{"compound": "(112̄0) β-potassium bismuth sulfide surface", "system": "6.1 Å thick film", "method": "r2SCAN", "VBM depth below vacuum [eV]": 4.33}